Relaxed structures from a DFT study of Mn on In's site at the In core of the perfect 60° dislocation in InP (F-43m)

They can include metastable forms and reference structures, such as a clean host or a free molecule. Learned potentials proposed many of the starting structures, and made any amorphous part.

The defect in the dipole's cell (In287MnP288, charge +2, net moment 4 μB), relaxed in r2SCAN:
576
Lattice="19.6787 -20.5315 -0.9592 23.5939 20.5315 0.4259 0 0 16.707" pbc="T T T"
P 25.818 -0.46 -0.308
P 23.945 -3.84 -0.052
In 19.091 -2.972 -0.065
P 16.749 -3.888 0.023
In 26.36 -2.986 -0.042
P 21.717 -7.252 0.123
P 29.083 -7.193 0.146
In 24.124 -6.402 0.098
P 31.557 -3.597 0.091
P 21.494 -17.533 0.212
In 23.944 -16.649 0.205
P 24.124 -14.085 0.228
In 26.564 -13.244 0.243
P 26.635 -10.664 0.201
In 21.777 -9.814 0.201
In 29.07 -9.801 0.23
In 16.93 -6.436 0.193
In 31.511 -6.241 0.197
In 16.778 -16.693 0.277
P 16.943 -14.139 0.332
In 19.335 -13.245 0.261
P 19.378 -10.686 0.255
P 14.593 -7.391 0.337
In 12.127 -3.435 0.321
In 14.649 -9.915 0.362
In 34.156 -2.91 0.407
P 11.53 -0.924 0.367
P 12.251 -10.71 0.527
In 9.812 -6.7 0.636
P 42.104 -0.467 0.593
P 34.782 -0.394 0.728
In 37.349 0.458 0.655
P 7.393 -7.363 0.754
P 9.8 -4.206 0.81
P 37.959 2.964 0.786
In 5.297 -2.941 0.886
In 33.493 4.085 0.945
In 35.868 7.306 0.884
P 33.454 6.586 1
P 5.881 -0.422 1.089
In 1.283 0.469 1.111
P 31.139 3.2 1.065
In 31.006 10.651 1.098
In 8.292 0.469 1.151
P 9.154 2.909 1.209
In 28.663 7.331 1.178
P 28.61 9.856 1.204
In 11.747 3.636 1.335
P 11.758 6.263 1.289
P 26.312 6.413 1.306
In 14.185 7.215 1.342
P 14.204 9.824 1.271
P 21.482 9.812 1.346
In 16.642 10.675 1.335
In 23.88 10.687 1.306
P 23.939 13.244 1.341
P 16.719 13.258 1.334
In 26.327 14.144 1.286
In 26.466 3.87 1.36
P 19.116 6.393 1.397
In 21.524 7.252 1.377
In 19.166 14.093 1.369
P 19.388 16.656 1.436
P 26.501 16.698 1.374
In 21.843 17.542 1.438
P 16.864 2.959 1.482
P 24.121 2.956 1.481
In 19.28 3.835 1.494
P 14.982 -0.542 1.631
P 22.183 -0.458 1.749
P 29.532 -0.372 1.737
In 17.34 0.425 1.677
In 24.557 0.427 1.736
In 31.747 0.861 1.834
P 20.297 -3.847 2.05
In 22.683 -2.985 2.015
P 27.698 -3.785 2.08
In 15.59 -3.026 2.103
In 30.144 -2.889 2.132
P 25.381 -7.233 2.199
In 20.501 -6.401 2.208
In 27.806 -6.367 2.219
P 17.915 -17.58 2.35
In 20.332 -16.66 2.306
P 20.515 -14.101 2.344
In 22.929 -13.226 2.318
P 22.991 -10.661 2.292
P 30.274 -10.714 2.334
In 18.192 -9.83 2.349
In 25.411 -9.807 2.284
P 18.119 -7.277 2.289
P 32.729 -7.162 2.312
In 15.803 -13.259 2.435
P 13.372 -4.157 2.361
P 15.815 -10.718 2.463
In 13.419 -6.672 2.462
In 35.198 -6.376 2.459
P 35.373 -3.797 2.502
In 11.046 -9.94 2.641
In 37.888 -2.991 2.566
P 11.024 -7.426 2.709
P 11.436 -0.902 2.709
P 38.496 -0.475 2.708
In 40.963 0.427 2.682
Mn 34.309 0.734 2.75
In 6.256 -6.476 2.852
In 8.657 -3.203 2.851
In 36.886 3.92 2.889
P 6.287 -3.934 2.959
P 34.503 3.084 3.02
P 37.001 6.446 2.966
P 9.325 -0.718 3.146
In 32.259 7.362 3.109
P 2.427 -0.426 3.195
In 4.88 0.488 3.241
In 29.948 4.012 3.179
P 29.877 6.529 3.247
P 32.214 9.876 3.174
P 5.457 3.008 3.255
In 7.956 3.828 3.295
P 8.091 6.4 3.3
In 27.436 10.71 3.303
In 13.004 10.752 3.344
P 15.451 6.384 3.448
In 10.553 7.208 3.359
In 25.117 7.272 3.398
P 17.86 9.816 3.429
P 25.061 9.822 3.388
In 20.283 10.669 3.436
P 27.458 13.249 3.362
In 22.775 14.11 3.44
P 13.117 2.91 3.471
P 27.667 3.002 3.451
In 15.581 3.812 3.543
P 22.736 6.394 3.468
In 17.883 7.244 3.477
P 20.359 13.233 3.454
P 23 16.668 3.517
In 25.415 17.588 3.491
In 13.627 0.406 3.561
P 20.525 2.969 3.599
In 22.91 3.842 3.554
P 18.562 -0.453 3.807
P 25.833 -0.455 3.838
In 20.944 0.432 3.807
In 28.176 0.503 3.752
P 23.948 -3.838 4.128
In 19.085 -2.972 4.124
In 26.362 -2.98 4.134
P 16.737 -3.876 4.228
P 21.721 -7.251 4.303
P 29.093 -7.184 4.325
In 24.128 -6.4 4.277
P 31.582 -3.573 4.276
In 12.043 -3.239 4.267
P 21.501 -17.533 4.387
In 16.784 -16.691 4.444
In 23.951 -16.646 4.389
P 24.129 -14.084 4.406
In 19.34 -13.242 4.439
In 26.571 -13.244 4.427
P 19.383 -10.684 4.434
P 26.64 -10.663 4.38
In 21.781 -9.813 4.38
In 29.074 -9.793 4.41
In 16.923 -6.426 4.377
In 31.521 -6.22 4.378
P 16.949 -14.138 4.512
In 14.639 -9.888 4.572
P 14.581 -7.358 4.583
In 34.197 -2.827 4.573
P 12.248 -10.714 4.714
In 9.832 -6.575 4.794
P 42.117 -0.466 4.754
P 34.847 -0.316 4.799
In 37.369 0.444 4.8
P 7.421 -7.306 4.923
P 9.771 -4.044 4.916
P 37.975 2.955 4.946
In 5.359 -2.927 5.094
In 33.456 4.058 5.122
In 35.854 7.3 5.071
P 33.441 6.566 5.182
P 6.127 -0.44 5.274
In 1.294 0.467 5.287
P 31.107 3.163 5.263
In 28.672 7.352 5.343
In 31.023 10.698 5.275
In 8.656 0.432 5.36
P 9.229 2.938 5.38
P 14.211 9.84 5.449
P 28.628 9.882 5.376
In 11.797 3.692 5.547
In 26.465 3.875 5.533
P 11.773 6.301 5.468
P 26.322 6.422 5.48
In 14.201 7.235 5.525
P 21.486 9.814 5.523
In 16.649 10.686 5.512
In 23.885 10.691 5.484
P 23.95 13.25 5.52
P 16.725 13.266 5.507
In 19.171 14.1 5.545
In 26.341 14.152 5.468
P 19.118 6.392 5.574
In 21.525 7.253 5.554
P 19.392 16.662 5.608
P 26.548 16.707 5.562
In 21.849 17.543 5.613
P 14.844 -0.523 5.715
P 16.86 2.969 5.657
P 24.121 2.961 5.653
In 19.28 3.831 5.67
In 17.242 0.422 5.819
P 22.19 -0.455 5.919
P 29.343 -0.422 5.911
In 24.565 0.431 5.887
P 20.296 -3.843 6.231
In 22.681 -2.983 6.192
P 27.686 -3.802 6.258
In 15.47 -3.016 6.26
In 30.13 -2.898 6.301
In 31.431 0.864 6.297
P 25.378 -7.242 6.378
In 20.5 -6.397 6.385
In 27.801 -6.378 6.397
P 17.924 -17.577 6.519
In 20.34 -16.659 6.48
P 20.52 -14.102 6.521
In 22.934 -13.229 6.497
P 22.993 -10.664 6.47
P 30.277 -10.709 6.513
In 18.198 -9.82 6.525
In 25.413 -9.815 6.463
P 18.12 -7.27 6.467
P 32.733 -7.157 6.49
P 13.146 -3.9 6.507
In 15.81 -13.249 6.611
P 15.824 -10.712 6.646
In 13.344 -6.445 6.626
In 35.202 -6.37 6.628
P 35.384 -3.79 6.663
In 37.898 -2.986 6.742
In 11.044 -9.888 6.802
In 40.992 0.429 6.847
P 11.004 -7.368 6.867
P 38.532 -0.475 6.856
In 6.284 -6.438 7.037
In 34.073 0.696 7.033
In 8.777 -3.145 7.098
In 36.952 3.926 7.055
P 37.014 6.453 7.142
P 6.386 -3.897 7.158
P 34.562 3.177 7.197
P 2.481 -0.428 7.347
In 29.918 4.054 7.34
In 32.258 7.381 7.279
P 32.219 9.899 7.347
In 4.963 0.46 7.375
P 5.48 2.995 7.423
P 29.869 6.563 7.424
P 9.562 -0.713 7.468
In 7.981 3.806 7.479
P 8.103 6.386 7.474
In 10.56 7.213 7.548
In 27.447 10.726 7.477
In 13.007 10.756 7.524
P 27.484 13.268 7.54
P 13.149 2.876 7.633
P 27.651 3.009 7.633
P 15.46 6.389 7.627
P 22.74 6.395 7.644
In 25.12 7.279 7.571
P 17.865 9.82 7.604
P 25.071 9.83 7.564
In 20.287 10.673 7.613
P 20.364 13.238 7.63
In 22.781 14.114 7.617
In 15.573 3.813 7.721
In 22.907 3.841 7.729
In 17.887 7.248 7.654
P 23.012 16.672 7.69
In 25.431 17.592 7.663
In 13.598 0.314 7.762
P 20.522 2.97 7.776
P 18.523 -0.445 7.95
In 28.077 0.496 7.947
P 25.759 -0.471 8.026
In 20.916 0.428 7.96
P 23.939 -3.843 8.305
In 19.039 -2.966 8.28
In 26.352 -2.987 8.309
P 16.687 -3.866 8.369
P 21.717 -7.251 8.479
P 29.092 -7.189 8.504
In 16.904 -6.411 8.543
In 24.123 -6.403 8.453
P 31.579 -3.571 8.452
P 21.513 -17.536 8.558
In 16.808 -16.689 8.621
In 23.966 -16.662 8.557
P 24.137 -14.096 8.58
In 26.58 -13.262 8.602
In 19.343 -13.238 8.612
P 19.384 -10.681 8.609
P 26.644 -10.676 8.558
In 21.781 -9.812 8.554
In 29.076 -9.799 8.591
In 31.52 -6.224 8.555
P 11.443 -0.648 8.632
P 16.957 -14.138 8.684
In 14.618 -9.839 8.718
P 14.541 -7.299 8.698
In 12.073 -3.107 8.71
In 34.205 -2.896 8.756
P 12.239 -10.692 8.874
P 42.147 -0.465 8.922
In 9.815 -6.606 8.986
In 37.476 0.435 8.974
P 7.406 -7.324 9.109
P 9.809 -4.112 9.146
P 35.018 -0.427 9.059
P 38.004 2.955 9.125
In 35.856 7.318 9.237
In 5.358 -2.934 9.275
In 33.446 4.08 9.3
In 1.337 0.46 9.443
P 31.088 3.199 9.422
P 33.441 6.586 9.354
P 6.063 -0.449 9.489
In 8.586 0.402 9.548
In 28.657 7.357 9.525
In 31.013 10.687 9.453
P 9.219 2.909 9.572
P 11.775 6.272 9.642
P 14.211 9.834 9.625
P 28.617 9.882 9.556
In 26.345 14.151 9.645
In 11.796 3.64 9.691
In 26.448 3.877 9.713
P 26.312 6.422 9.659
In 14.194 7.226 9.699
In 21.53 7.256 9.732
P 21.49 9.817 9.7
In 16.648 10.684 9.686
In 23.888 10.693 9.66
P 16.725 13.267 9.679
P 23.953 13.252 9.697
In 19.172 14.1 9.72
P 26.548 16.704 9.74
P 16.869 2.971 9.833
P 24.106 2.959 9.834
In 19.281 3.838 9.849
P 19.123 6.398 9.751
P 19.401 16.663 9.783
In 21.861 17.547 9.786
P 14.943 -0.525 9.922
In 17.294 0.427 10.025
P 22.144 -0.459 10.095
P 29.322 -0.42 10.073
In 24.516 0.427 10.076
In 31.424 0.865 10.346
P 20.27 -3.843 10.387
P 27.683 -3.803 10.432
In 22.659 -2.985 10.359
In 15.512 -3.002 10.46
In 30.124 -2.894 10.475
In 20.349 -16.658 10.65
P 22.993 -10.664 10.642
In 25.413 -9.814 10.633
P 18.106 -7.267 10.631
P 25.377 -7.242 10.551
In 20.487 -6.396 10.554
In 27.799 -6.379 10.572
P 17.939 -17.579 10.696
P 20.523 -14.101 10.692
In 22.934 -13.227 10.663
P 30.276 -10.728 10.692
In 18.189 -9.819 10.695
P 32.729 -7.166 10.666
In 15.806 -13.242 10.771
P 15.811 -10.702 10.787
In 13.365 -6.506 10.817
In 35.202 -6.392 10.809
P 13.233 -3.984 10.777
P 35.387 -3.815 10.854
In 37.902 -2.996 10.916
In 11.045 -9.905 10.984
In 41.013 0.426 11.017
P 11.01 -7.393 11.053
P 38.568 -0.491 11.052
In 6.28 -6.442 11.219
In 34.043 0.682 11.165
In 36.948 3.924 11.219
P 6.377 -3.903 11.346
In 8.773 -3.163 11.273
P 37.011 6.452 11.306
P 34.558 3.163 11.357
P 2.45 -0.425 11.549
In 29.907 4.06 11.516
In 32.255 7.38 11.457
P 32.217 9.893 11.525
In 4.929 0.46 11.578
P 5.469 2.99 11.611
P 29.865 6.567 11.601
P 9.54 -0.725 11.703
In 7.976 3.785 11.658
P 8.102 6.369 11.659
In 10.564 7.188 11.719
P 25.068 9.828 11.744
In 13.003 10.745 11.699
In 27.444 10.724 11.66
P 27.479 13.264 11.722
P 13.142 2.856 11.8
P 27.644 3.01 11.808
P 15.456 6.378 11.801
P 22.738 6.395 11.825
In 17.882 7.244 11.829
In 25.118 7.277 11.755
P 17.863 9.817 11.78
In 20.284 10.673 11.789
P 20.361 13.239 11.808
In 22.778 14.116 11.793
In 25.431 17.59 11.843
In 13.573 0.29 11.891
In 15.566 3.799 11.889
In 22.906 3.841 11.916
P 23.009 16.675 11.871
P 20.521 2.97 11.958
In 28.072 0.498 12.118
P 25.755 -0.472 12.197
P 18.537 -0.448 12.164
In 20.924 0.43 12.167
P 23.932 -3.845 12.47
In 19.064 -2.969 12.465
In 26.345 -2.989 12.481
P 21.711 -7.253 12.647
In 24.118 -6.406 12.624
P 16.718 -3.872 12.564
P 31.574 -3.576 12.624
P 21.495 -17.532 12.74
In 23.946 -16.642 12.728
P 26.639 -10.666 12.73
In 21.777 -9.814 12.726
P 29.09 -7.192 12.678
In 16.916 -6.418 12.725
In 31.517 -6.23 12.73
In 16.807 -16.691 12.789
P 16.953 -14.138 12.846
P 24.126 -14.081 12.755
In 19.342 -13.242 12.785
In 26.569 -13.247 12.767
P 19.38 -10.684 12.777
In 29.075 -9.802 12.762
P 11.447 -0.672 12.815
In 14.635 -9.888 12.893
P 14.573 -7.359 12.873
In 12.07 -3.13 12.881
In 34.196 -2.905 12.935
P 12.246 -10.716 13.049
P 42.091 -0.463 13.124
In 37.467 0.437 13.141
In 9.819 -6.62 13.164
P 35.001 -0.427 13.201
P 7.408 -7.333 13.287
P 9.807 -4.125 13.331
P 38.001 2.956 13.292
In 35.858 7.298 13.411
In 5.354 -2.937 13.456
In 33.45 4.068 13.464
P 33.441 6.573 13.525
In 1.265 0.472 13.618
P 31.089 3.195 13.581
In 31.013 10.679 13.631
P 6.054 -0.451 13.694
In 28.662 7.35 13.708
P 28.618 9.875 13.736
In 8.597 0.383 13.783
P 9.211 2.891 13.773
P 11.773 6.246 13.823
P 26.316 6.418 13.84
P 14.207 9.822 13.801
In 23.881 10.69 13.837
In 26.338 14.146 13.822
In 11.788 3.605 13.859
In 26.463 3.873 13.9
P 19.113 6.388 13.928
In 14.188 7.212 13.871
In 21.521 7.25 13.909
P 21.483 9.812 13.876
In 16.644 10.673 13.864
P 23.946 13.248 13.874
P 16.721 13.255 13.862
In 19.165 14.096 13.9
P 26.545 16.699 13.921
P 16.852 2.953 14.011
P 24.12 2.958 14.017
In 19.269 3.825 14.027
P 19.382 16.661 13.97
In 21.837 17.544 13.96
P 14.872 -0.545 14.146
P 29.312 -0.434 14.241
In 17.25 0.405 14.212
P 22.189 -0.456 14.282
In 24.562 0.43 14.272
In 22.681 -2.985 14.54
In 31.41 0.855 14.483
P 20.297 -3.846 14.568
P 27.676 -3.808 14.604
In 15.534 -3.006 14.646
In 30.118 -2.906 14.648
P 25.37 -7.242 14.726
In 20.5 -6.4 14.732
In 27.794 -6.383 14.746
In 20.33 -16.661 14.835
In 22.926 -13.228 14.845
P 22.985 -10.664 14.819
In 25.406 -9.815 14.81
P 18.121 -7.277 14.808
P 32.728 -7.171 14.841
P 17.911 -17.576 14.884
P 20.512 -14.103 14.873
In 15.812 -13.266 14.948
P 30.273 -10.724 14.865
In 18.198 -9.829 14.871
P 13.275 -4.062 14.896
P 15.825 -10.73 14.966
In 13.382 -6.585 14.975
In 35.198 -6.391 14.988
P 35.373 -3.811 15.04
In 37.885 -2.991 15.105
In 11.048 -9.935 15.157
P 11.013 -7.424 15.225
In 40.96 0.431 15.227
P 38.484 -0.471 15.27
In 34.03 0.686 15.296
In 6.277 -6.456 15.392
In 36.948 3.917 15.393
P 6.38 -3.914 15.523
In 8.787 -3.213 15.472
P 34.558 3.159 15.528
P 37.012 6.445 15.485
In 32.261 7.364 15.632
P 2.378 -0.425 15.705
In 4.811 0.498 15.692
In 29.936 4.039 15.696
P 32.217 9.877 15.7
P 5.447 3.007 15.776
In 7.95 3.83 15.818
P 8.089 6.4 15.825
P 29.873 6.547 15.781
In 27.442 10.718 15.837
In 10.556 7.194 15.884
In 25.117 7.277 15.93
P 25.065 9.827 15.919
In 13.002 10.742 15.872
P 27.475 13.259 15.898
P 9.558 -0.782 16.04
P 13.118 2.837 16.009
P 27.67 2.996 15.991
P 15.445 6.366 15.98
P 22.737 6.394 15.999
In 17.875 7.234 16.006
P 17.856 9.807 15.959
In 20.278 10.664 15.965
P 20.353 13.229 15.984
In 22.768 14.107 15.968
P 22.982 16.665 16.041
In 25.392 17.585 16.001
P 20.523 2.968 16.132
In 15.563 3.789 16.072
In 22.908 3.842 16.091
In 13.688 0.327 16.219
P 18.561 -0.455 16.322
In 20.942 0.431 16.332
In 28.155 0.492 16.341
